{"formula": "Ta2W3Nb2", "sg": "R-3m", "xc": "BEEF-vdW", "DOS within ~0.2 eV of EF [states/eV per atom]": 0.899}
{"formula": "Nb3CrC4", "sg": "Pm-3m", "case": "+2% biaxial strain in the (001) plane, other dimensions held", "xc": "r2SCAN", "DOS within ~0.2 eV of EF [states/eV per atom]": 0.316, "spin polarization ratio near the Fermi energy [%]": 1.59, "highest spin magnetic moment among all atomic sites [μB]": 2.438, "strain energy Es [meV per atom]": 19.23, "mean in-plane normal stress in the tension-positive convention [GPa]": 13.41}
{"formula": "Ta3Pb", "sg": "P4/mmm", "xc": "r2SCAN", "DOS within ~0.2 eV of EF [states/eV per atom]": 0.519, "Fermi velocity averaged over the Fermi surface [10⁵ m/s]": 4.261}
{"formula": "TaTiMoS6", "sg": "P3m1", "xc": "r2SCAN+D3(BJ)", "DOS within ~0.2 eV of EF [states/eV per atom]": 0.400}
{"formula": "La2PSe", "sg": "P4/mmm", "case": "on the lattice of La2AsSe", "xc": "LDA (VWN)", "DOS within ~0.2 eV of EF [states/eV per atom]": 0.430, "Fermi velocity averaged over the Fermi surface [10⁵ m/s]": 6.057}
{"formula": "La2InTe", "sg": "P4/mmm", "xc": "HSE06", "DOS within ~0.2 eV of EF [states/eV per atom]": 0.720, "Fermi velocity averaged over the Fermi surface [10⁵ m/s]": 3.697, "C11 [GPa]": 63.28, "C12 [GPa]": 72.49, "C13 [GPa]": 12.34, "C33 [GPa]": 123.3}
{"formula": "Cu3Si2", "sg": "R-3m", "case": "+1.12% shear strain between [0001] and [1-100]", "xc": "HSE06", "DOS within ~0.2 eV of EF [states/eV per atom]": 0.237, "strain energy Es [meV per atom]": 0.245, "shear stress component [GPa]": 0.570}
{"formula": "SrRhSb", "sg": "P63/mmc", "xc": "PBEsol+SOC", "DOS within ~0.2 eV of EF [states/eV per atom]": 0.869}
{"formula": "RhCu2Al", "sg": "P4/mmm", "xc": "r2SCAN", "DOS within ~0.2 eV of EF [states/eV per atom]": 0.251, "Fermi velocity averaged over the Fermi surface [10⁵ m/s]": 7.124, "orientationally averaged unscreened plasma frequency [eV]": 5.542, "ωp (basal plane) [eV]": 6.284, "ωp ∥ c [eV]": 3.628, "direction-averaged ρλ [10⁻¹⁶ Ω m²]": 12.96}
{"formula": "CePdAs", "sg": "P63/mmc", "xc": "HISS", "DOS within ~0.2 eV of EF [states/eV per atom]": 0.250, "spin polarization ratio near the Fermi energy [%]": 42.67, "highest spin magnetic moment among all atomic sites [μB]": 1.001}
{"formula": "Al5N2As2Sb", "sg": "R3m", "case": "with the lattice vectors of Ga5N2As2Sb", "xc": "HSE06", "remark": "doubtful", "DOS within ~0.2 eV of EF [states/eV per atom]": 0.074}
{"formula": "Rh2NiGe", "sg": "P4/mmm", "xc": "r2SCAN", "DOS within ~0.2 eV of EF [states/eV per atom]": 0.960, "Fermi velocity averaged over the Fermi surface [10⁵ m/s]": 2.937}
{"formula": "ZrTiPt", "sg": "P4/nmm", "xc": "r2SCAN+SOC", "DOS within ~0.2 eV of EF [states/eV per atom]": 0.576}
{"formula": "TaSiBi", "sg": "P4/nmm", "xc": "PBEsol", "remark": "doubtful", "DOS within ~0.2 eV of EF [states/eV per atom]": 0.284}
{"formula": "Ba2Au2Sn", "sg": "Immm", "case": "(100) biaxial strain, ε = +1.5%", "xc": "r2SCAN+SOC", "DOS within ~0.2 eV of EF [states/eV per atom]": 0.294, "strain energy Es [meV per atom]": 2.589, "mean in-plane normal stress in the tension-positive convention [GPa]": 0.933}
{"formula": "Zr2CoNi", "sg": "P21/m", "case": "ε_biax = +1% in the (001) plane, all other strains zero", "xc": "HSE06", "DOS within ~0.2 eV of EF [states/eV per atom]": 0.629, "strain energy Es [meV per atom]": 3.312, "mean in-plane normal stress in the tension-positive convention [GPa]": 3.260}
{"formula": "D019 yttrium trialuminide", "sg": "P63/mmc", "xc": "mBEEF", "DOS within ~0.2 eV of EF [states/eV per atom]": 0.325}
{"formula": "Ag6In", "sg": "C2/m", "xc": "SG4", "DOS within ~0.2 eV of EF [states/eV per atom]": 0.278}
{"formula": "La3RuZn2", "sg": "P4/mmm", "case": "-1.6% biaxial strain in the (001) plane", "xc": "AM05", "DOS within ~0.2 eV of EF [states/eV per atom]": 1.053}
{"formula": "Ba2Cu3S5", "sg": "Cmmm", "xc": "optB86b-vdW", "DOS within ~0.2 eV of EF [states/eV per atom]": 0.329}
{"formula": "CaPt2B2C", "sg": "I4/mmm", "case": "with the lattice vectors of SrPt2B2C", "xc": "AM05", "DOS within ~0.2 eV of EF [states/eV per atom]": 0.140}
{"formula": "Pt2Mo-type MoNi2", "case": "(001) biaxial strain, ε = -4.5%", "xc": "r2SCAN+rVV10", "DOS within ~0.2 eV of EF [states/eV per atom]": 0.602, "Fermi velocity averaged over the Fermi surface [10⁵ m/s]": 4.307, "strain energy Es [meV per atom]": 73.14, "mean in-plane normal stress in the tension-positive convention [GPa]": -21.68}
{"formula": "ZrMoZn4", "sg": "F-43m", "xc": "LAK", "DOS within ~0.2 eV of EF [states/eV per atom]": 0.392}
{"formula": "TaW3Mo3Al", "sg": "R3", "xc": "PBEsol", "DOS within ~0.2 eV of EF [states/eV per atom]": 0.762, "Hill shear modulus [GPa]": 106.2, "Hill-averaged Young's modulus [GPa]": 280.1, "C11 [GPa]": 391.5, "C12 [GPa]": 174.5, "C13 [GPa]": 207.1}
{"formula": "Pd5Ag", "sg": "P4/mmm", "xc": "HISS", "DOS within ~0.2 eV of EF [states/eV per atom]": 0.698}
{"formula": "Pd3In", "sg": "Pm-3m", "case": "+0.8% strain applied along the [110] axis", "xc": "mBEEF", "DOS within ~0.2 eV of EF [states/eV per atom]": 0.781, "Fermi velocity averaged over the Fermi surface [10⁵ m/s]": 3.702, "strain energy Es [meV per atom]": 0.287, "uniaxial normal stress (compression negative) [GPa]": 0.761}
{"formula": "lanthanum trialuminide", "sg": "Pm-3m", "xc": "optB86b-vdW", "remark": "doubtful", "DOS within ~0.2 eV of EF [states/eV per atom]": 0.493, "Fermi velocity averaged over the Fermi surface [10⁵ m/s]": 5.578}
{"formula": "Ba2IrPtO6", "sg": "Fm-3m", "xc": "TM", "remark": "not the ground state", "DOS within ~0.2 eV of EF [states/eV per atom]": 0.648, "spin polarization ratio near the Fermi energy [%]": -64.20, "highest spin magnetic moment among all atomic sites [μB]": 1.307}
{"formula": "Co4AlIn2Ge", "sg": "Pmmm", "xc": "PBEsol+SOC", "DOS within ~0.2 eV of EF [states/eV per atom]": 0.529, "highest spin magnetic moment among all atomic sites [μB]": 0.585, "max. abs. orbital moment on a single atom [μB]": 0.036}
{"formula": "Mg2YSi2", "sg": "I4/mmm", "xc": "PBEsol+SOC", "DOS within ~0.2 eV of EF [states/eV per atom]": 0.420}
{"formula": "Pd3PtGeSi3", "sg": "P4mm", "xc": "vdW-DF3-opt2", "DOS within ~0.2 eV of EF [states/eV per atom]": 0.345}
{"formula": "Zr2RhZn", "sg": "Fm-3m", "xc": "PBEsol", "DOS within ~0.2 eV of EF [states/eV per atom]": 0.947, "Fermi velocity averaged over the Fermi surface [10⁵ m/s]": 3.429}